Compound & Space group & experiment & Theory & Remark & Formation energy per atom [eV per atom] \\
\hline
Sc2AlN3 & C2/c & - & vdW-DF-cx & doubtful: it includes the strain energy of another functional's geometry & -2.03 \\
Y2GeSiO7 & Cm & - & r2SCAN & doubtful: it includes the strain energy of another functional's geometry & -3.20 \\
ordered Sr0.5Ca0.5H2 & Pmc2_1 & - & PBEsol & - & -0.60 \\
hexagonal GaTe & P63/mmc & GaTe (C2/m): formation enthalpy = -78.8 kJ/mol (298 K, calorimetry) & r²SCAN+D3(BJ) & - & -0.43 \\
GaAlNP & P3m1 & - & rSCAN & doubtful: it includes the strain energy of another functional's geometry & -0.52 \\
La2Hf3CN4 & R-3m & - & PBE & doubtful: it includes the strain energy of another functional's geometry & -1.60 \\
monoclinic CoGe & C2/m & - & PBEsol & doubtful: it includes the strain energy of another functional's geometry & -0.29 \\
W2MoSi6 & C222 & - & PBE & doubtful: it includes the strain energy of another functional's geometry & -0.33 \\
Hf3Mo2WC3N3 & P31m & - & PBEsol & - & -0.74 \\
ordered MoSe0.75Te1.25 & Pm & - & r²SCAN+rVV10 & doubtful: it includes the strain energy of another functional's geometry & -0.39 \\
TiNbSi4 & F222 & - & LDA & doubtful: it includes the strain energy of another functional's geometry & -0.64 \\
Cd2Mg8S8TeSe & Pm & - & PBEsol & - & -1.15 \\